DFT results

r²SCAN+rVV10 run on polar orthorhombic Hf0.5Zr0.5O2 whose cation sites are 3.12% Gd and 3.12% Sc, with 1.56% of the O sites vacant to compensate, zero pressure, single Hf15Zr15GdScO63 SQS realization, uniform (no nucleation or domain walls) switching via Pbcm with through-plane O displacement past the cations finished: average displacement of the anions with respect to the cations = 0.706 Å, anion effective charge Z_eff averaged over its displacement = -2.02 e
r²SCAN+rVV10 run on Sc-doped polar orthorhombic ZrO2 (Pca2₁) with Sc on 6.25% of cation sites and charge-compensating vacancies on 1.56% of O sites, ε = -3% (biaxial), (111) film, Zr30Sc2O63 SQS supercell, uniform P reversal along the tetragonal-mediated path finished: average displacement of the anions with respect to the cations = 0.554 Å, anion effective charge Z_eff averaged over its displacement = -1.98 e
r²SCAN+rVV10 run on Pca2₁ Hf0.5Zr0.5O2 with 6.25% Sn on the cation sites, zero pressure, single Hf15Zr15Sn2O64 SQS realization, uniform (no nucleation or domain walls) switching via Pbcm with through-plane O displacement past the cations finished: average displacement of the anions with respect to the cations = 0.706 Å, anion effective charge Z_eff averaged over its displacement = -2.04 e
r²SCAN+rVV10 run on Ni-doped polar orthorhombic HfO2 (Pca2₁) with Ni on 3.12% of cation sites and charge-compensating vacancies on 1.56% of O sites, zero pressure, single Hf31NiO63 SQS realization, uniform (no nucleation or domain walls) switching via Pbcm with through-plane O displacement past the cations finished: average displacement of the anions with respect to the cations = 0.704 Å, anion effective charge Z_eff averaged over its displacement = -2.02 e
r²SCAN+rVV10 run on polar orthorhombic (Pca21) Hf0.5Zr0.5O2 with Sc on 6.25% of the cation sites and compensating vacancies on 1.56% of the O sites, (111) film at +1% biaxial strain, one quasi-random Hf15Zr15Sc2O63 cell, uniform polarization reversal with the polar and spacer layers swapping roles finished: average displacement of the anions with respect to the cations = 0.521 Å, anion effective charge Z_eff averaged over its displacement = -1.96 e
r²SCAN+rVV10 run on polar o-phase of ZrO2 (Pca2_1) with Si substituting 3.12% of the cations and 3.12% of the O sites left vacant without charge compensation, no applied stress, Zr31SiO62 quasirandom supercell (one configuration), homogeneous reversal via polar-spacer layer interchange finished: average displacement of the anions with respect to the cations = 0.517 Å, anion effective charge Z_eff averaged over its displacement = -2.01 e
r²SCAN+rVV10 run on Pca2₁ ZrO2 with 3.12% Ti on the cation sites, no applied stress, Zr31TiO64 quasirandom supercell (one configuration), homogeneous reversal via polar-spacer layer interchange finished: average displacement of the anions with respect to the cations = 0.569 Å, anion effective charge Z_eff averaged over its displacement = -1.97 e
r²SCAN+rVV10 run on cation-codoped polar orthorhombic ZrO2 containing Ga (6.25% of cation sites) and Nb (6.25% of cation sites), no applied stress, one quasirandom Zr28Ga2Nb2O64 supercell, single-domain homogeneous reversal by way of the T phase (P4_2/nmc) finished: average displacement of the anions with respect to the cations = 0.519 Å, anion effective charge Z_eff averaged over its displacement = -1.97 e
r²SCAN+rVV10 run on Ba-doped polar orthorhombic HfO2 (Pca2₁) with Ba on 3.12% of cation sites and charge-compensating vacancies on 1.56% of O sites, ε = 0% (biaxial), (111) film, Hf31BaO63 SQS supercell, uniform P reversal along the tetragonal-mediated path (remark: the tetragonal structure is distorted) finished: average displacement of the anions with respect to the cations = 0.533 Å, anion effective charge Z_eff averaged over its displacement = -1.95 e
r²SCAN+rVV10 run on polar o-phase of ZrO2 (Pca2_1) with Si substituting 3.12% of the cations and 1.56% of the O sites left vacant without charge compensation, no applied stress, Zr31SiO63 quasirandom supercell (one configuration), homogeneous reversal via polar-spacer layer interchange finished: average displacement of the anions with respect to the cations = 0.522 Å, anion effective charge Z_eff averaged over its displacement = -1.98 e
r²SCAN+rVV10 run on Al-doped polar orthorhombic Hf0.5Zr0.5O2 (Pca2₁) with Al on 6.25% of cation sites and charge-compensating vacancies on 1.56% of O sites, biaxially strained (+2%) (001) film, single Hf15Zr15Al2O63 SQS, coherent polarization reversal, O-crossing path through Pbcm (cation planes traversed) finished: average displacement of the anions with respect to the cations = 0.800 Å, anion effective charge Z_eff averaged over its displacement = -2.06 e
r²SCAN+rVV10 run on Ca-doped polar orthorhombic Hf0.5Zr0.5O2 (Pca2₁) with Ca on 9.38% of cation sites and charge-compensating vacancies on 4.69% of O sites, no applied stress, Zr15Hf14Ca3O61 quasirandom supercell (one configuration), homogeneous reversal via polar-spacer layer interchange (remark: a more distorted form of the stress-free polar phase is lower; includes an atom's hop to another site) finished: average displacement of the anions with respect to the cations = 0.399 Å, anion effective charge Z_eff averaged over its displacement = -2.04 e
r²SCAN+rVV10 run on polar orthorhombic HfO2 whose cation sites are 6.25% Al and 6.25% Sc, with 3.12% of the O sites vacant to compensate, zero pressure, single Hf28Al2Sc2O62 SQS realization, uniform (no nucleation or domain walls) switching via Pbcm with through-plane O displacement past the cations finished: average displacement of the anions with respect to the cations = 0.811 Å, anion effective charge Z_eff averaged over its displacement = -2.02 e
r²SCAN+rVV10 run on o-HfO2 (Pca2₁, polar), (111) film, +3% biaxial strain, homogeneous switching via the tetragonal phase (remark: the tetragonal structure is no minimum here, so the path may pass by others) finished: average displacement of the anions with respect to the cations = 0.494 Å, anion effective charge Z_eff averaged over its displacement = -1.92 e
r²SCAN+rVV10 run on polar orthorhombic (Pca21) ZrO2 with Cr on 6.25% of the cation sites and compensating vacancies on 1.56% of the O sites, stress-free, one quasi-random Zr30Cr2O63 cell, uniform polarization reversal through the tetragonal structure finished: average displacement of the anions with respect to the cations = 0.519 Å, anion effective charge Z_eff averaged over its displacement = -1.94 e
r²SCAN+rVV10 run on wurtzite AlN co-doped with Mg (12.5% of cation sites) and Zr (12.5% of cation sites), unstressed, one Al36Mg6Zr6N48 SQS, uniform polarity inversion across the flat-layer hexagonal state finished: average displacement of the anions with respect to the cations = 1.097 Å, anion effective charge Z_eff averaged over its displacement = -2.99 e
r²SCAN+rVV10 run on Ca-doped polar orthorhombic ZrO2 (Pca2₁) with Ca on 3.12% of cation sites and charge-compensating vacancies on 1.56% of O sites, (111)-oriented film at +2% epitaxial strain, biaxial, one Zr31CaO63 special quasirandom structure, uniform switching in which polar layers become spacers and vice versa finished: average displacement of the anions with respect to the cations = 0.492 Å, anion effective charge Z_eff averaged over its displacement = -1.97 e
r²SCAN+rVV10 run on Gd-doped polar orthorhombic ZrO2 (Pca2₁) with Gd on 6.25% of cation sites and charge-compensating vacancies on 1.56% of O sites, (001)-oriented film at -2% epitaxial strain, biaxial, one Zr30Gd2O63 special quasirandom structure, uniform switching in which polar layers become spacers and vice versa finished: average displacement of the anions with respect to the cations = 0.539 Å, anion effective charge Z_eff averaged over its displacement = -2.07 e
r²SCAN+rVV10 run on polar orthorhombic ZrO2 whose cation sites are 3.12% Gd and 3.12% Ga, with 1.56% of the O sites vacant to compensate, no applied stress, Zr30GdGaO63 quasirandom supercell (one configuration), homogeneous reversal via polar-spacer layer interchange finished: average displacement of the anions with respect to the cations = 0.516 Å, anion effective charge Z_eff averaged over its displacement = -1.98 e
r²SCAN+rVV10 run on polar o-ZrO2 (Pca2_1) with a cation sublattice that is 6.25% Mo and 3.12% vacant, the vacancies compensating the Mo, no applied stress, one quasirandom Zr29Mo2O64 supercell, single-domain homogeneous reversal by way of the T phase (P4_2/nmc) finished: average displacement of the anions with respect to the cations = 0.569 Å, anion effective charge Z_eff averaged over its displacement = -1.95 e
r²SCAN+rVV10 run on polar orthorhombic (Pca21) ZrO2 with Si on 6.25% of the cation sites, (111) film at +1% biaxial strain, one quasi-random Zr30Si2O64 cell, uniform polarization reversal with oxygen crossing the cation planes, through Pbcm (remark: the polar phase is strongly distorted) finished: average displacement of the anions with respect to the cations = 0.851 Å, anion effective charge Z_eff averaged over its displacement = -2.02 e
r²SCAN+rVV10 run on wurtzite GaN co-doped with Ca (4.17% of cation sites) and Ta (2.08% of cation sites), unstressed, one Ga45Ca2TaN48 SQS, uniform polarity inversion across the flat-layer hexagonal state finished: average displacement of the anions with respect to the cations = 1.272 Å, anion effective charge Z_eff averaged over its displacement = -2.98 e
r²SCAN+rVV10 run on wurtzite AlN co-doped with Zn (4.17% of cation sites) and V (2.08% of cation sites), unstressed, one Al45Zn2VN48 SQS, uniform polarity inversion across the flat-layer hexagonal state finished: average displacement of the anions with respect to the cations = 1.179 Å, anion effective charge Z_eff averaged over its displacement = -2.97 e
r²SCAN+rVV10 run on Sc-doped polar orthorhombic Hf0.5Zr0.5O2 (Pca2₁) with Sc on 12.5% of cation sites and charge-compensating vacancies on 3.12% of O sites, no applied stress, Hf14Zr14Sc4O62 quasirandom supercell (one configuration), homogeneous reversal via polar-spacer layer interchange finished: average displacement of the anions with respect to the cations = 0.446 Å, anion effective charge Z_eff averaged over its displacement = -1.96 e
r²SCAN+rVV10 run on wurtzite-type Al0.67Sc0.33N with lanthanum substituted on 12.5% of the cation sites, unstressed, one Al26Sc16La6N48 SQS, uniform polarity inversion across the flat-layer hexagonal state finished: average displacement of the anions with respect to the cations = 1.053 Å, anion effective charge Z_eff averaged over its displacement = -3.02 e
r²SCAN+rVV10 run on polar orthorhombic ZrO2 whose cation sites are 6.25% Y and 3.12% Ce, with 1.56% of the O sites vacant to compensate, no applied stress, Zr29Y2CeO63 quasirandom supercell (one configuration), homogeneous reversal via polar-spacer layer interchange finished: average displacement of the anions with respect to the cations = 0.501 Å, anion effective charge Z_eff averaged over its displacement = -1.96 e
r²SCAN+rVV10 run on polar orthorhombic (Pca21) ZrO2 with Ti on 9.38% of the cation sites, stress-free, one quasi-random Zr29Ti3O64 cell, uniform polarization reversal with oxygen crossing the cation planes, through Pbcm finished: average displacement of the anions with respect to the cations = 0.747 Å, anion effective charge Z_eff averaged over its displacement = -2.03 e
r²SCAN+rVV10 run on Pca2₁ HfO2 with 6.25% C on the cation sites, no applied stress, one quasirandom Hf30C2O64 supercell, single-domain homogeneous reversal by way of the T phase (P4_2/nmc) (remark: the tetragonal structure is no minimum here, so the path may pass by others) finished: average displacement of the anions with respect to the cations = 0.531 Å, anion effective charge Z_eff averaged over its displacement = -1.96 e
r²SCAN+rVV10 run on Fe-doped polar orthorhombic ZrO2 (Pca2₁) with Fe on 12.5% of cation sites and charge-compensating vacancies on 3.12% of O sites, no applied stress, Zr28Fe4O62 quasirandom supercell (one configuration), homogeneous reversal via polar-spacer layer interchange finished: average displacement of the anions with respect to the cations = 0.476 Å, anion effective charge Z_eff averaged over its displacement = -1.96 e
r²SCAN+rVV10 run on polar orthorhombic Pca21 phase of ZrO2 in which strontium replaces 6.25% of the cations, filling consecutive cation planes normal to c one at a time, and 3.12% of the oxygen atoms are removed for charge balance, Zr30Sr2O62 cell, zero applied stress, homogeneous P reversal with polar → spacer and spacer → polar layer transformation finished: average displacement of the anions with respect to the cations = 0.504 Å, anion effective charge Z_eff averaged over its displacement = -1.97 e
r²SCAN+rVV10 run on Y-doped polar orthorhombic Hf0.5Zr0.5O2 (Pca2₁) with Y on 6.25% of cation sites and charge-compensating vacancies on 1.56% of O sites, (001)-oriented film at -3% epitaxial strain, biaxial, one Hf15Zr15Y2O63 special quasirandom structure, uniform switching in which polar layers become spacers and vice versa finished: average displacement of the anions with respect to the cations = 0.576 Å, anion effective charge Z_eff averaged over its displacement = -2.07 e
r²SCAN+rVV10 run on Pca2₁ HfO2 with 6.25% Te on the cation sites, zero pressure, single Hf30Te2O64 SQS realization, uniform (no nucleation or domain walls) switching via Pbcm with through-plane O displacement past the cations finished: average displacement of the anions with respect to the cations = 0.710 Å, anion effective charge Z_eff averaged over its displacement = -2.10 e